{"compound": "Br in place of one Cu atom 5.4 Å below the Cu(100) surface", "method": "rev-vdW-DF2", "Br height above the topmost atoms of the clean surface [Å]": -5.26, "Br displacement from the ideal lattice site [Å]": 0.09, "closest bromine–copper contact distance [Å]": 2.61, "Bader net atomic charge Q(Br) [e]": -0.38, "max. host atom displacement [Å]": 0.22}
{"compound": "W(100) slab with a single Br-for-W substitution at 4.6 Å depth", "method": "rev-vdW-DF2", "remark": "run without spin, though it may be magnetic", "Br height above the topmost atoms of the clean surface [Å]": -4.41, "Br displacement from the ideal lattice site [Å]": 0.24, "closest bromine–tungsten contact distance [Å]": 2.58, "Bader net atomic charge Q(Br) [e]": -0.56, "max. host atom displacement [Å]": 0.10}
{"compound": "Br in place of one Al atom 4.1 Å below the Al/Co-terminated CoAl(110) surface", "method": "rev-vdW-DF2", "Br height above the topmost atoms of the clean surface [Å]": -4.00, "Br displacement from the ideal lattice site [Å]": 0.12, "closest bromine–cobalt contact distance [Å]": 2.37, "closest bromine–aluminum contact distance [Å]": 2.88, "Bader net atomic charge Q(Br) [e]": -0.41, "max. host atom displacement [Å]": 0.13}